## BiSO3F(010) (P2_1/m), film 14.2 angstroms in thickness
SevenNet-l3i5 (machine-learned potential) results
specific surface energy: 0.25 J/m^2

## Rb2AgNiF6 (rubidium silver nickel fluoride) (Fm-3m), (110) surface, film 11.9 angstroms in thickness
r²SCAN+rVV10 results
electronic density of states near the Fermi level (within about 0.2 eV): 0.131 states/eV per atom
degree of spin polarisation around E_F: 100 %
largest atomic spin magnetic moment: 1.274 Bohr magnetons

## Cu2In2Sb (copper indium antimonide) (C2/m), (100) surface, film 12.9 angstroms in thickness
DFT (PBEsol) results
mean distance to the closest neighbouring atom: 2.626 Å
film thickness measured between the outermost atomic centers: 11.39 Å
shortest interatomic distance: 2.361 Å

## SrCaMg4As2P2 (Cmmm)
DFT-LDA results
remark: doubtful: it includes the strain energy of another functional's geometry
ΔE_f: -0.82 eV/atom

## Y3TaO7 (yttrium tantalum oxide) (Cmcm), strontium atom occupying an yttrium lattice site (8-fold site), on 1 of 12 sublattice sites
HSE06 hybrid DFT results
remark: doubtful: the cell's symmetry or starting geometry may have kept it from a lower structure
calculated widest gap in the density of states around E_F: 4.602 eV
calculated energy of the lowest unoccupied state relative to the highest occupied state: 0.000 eV
net spin magnetisation per cell: 1 Bohr magnetons
largest atomic spin magnetic moment: 0.302 Bohr magnetons

## CdSiAsP (I2_12_12_1)
r2SCAN meta-GGA results
ΔE_f: -0.24 eV/atom

## Ga3AlBAs5(010) (Cm), film 5.8 angstroms in thickness
HSE06 hybrid DFT results
electron affinity (EA): 4.83 eV

## Nb4Ru5Ir (P-1), (001) surface, 12.2 Å film
HSE06 hybrid DFT results
calculated bandgap: 0.00 eV